DFT results

compound & case & method & remark & infrared intensity I_⊥ (per cell, field perpendicular to the surface plane) [km/mol] \\
\hline
otherwise H-covered Si(001)-2×1 & band of the Ge-H stretch of GeH bonded to Ge and two Si (one mode per cell) at the reacting site after the step SbH3(g) → SbH2* + H* (at the two atoms of one dimer (bare Ge and bare Ge)), 2.4 nm² cell & rev-vdW-DF2 & not checked against measurements; the product may have lower forms & 20 \\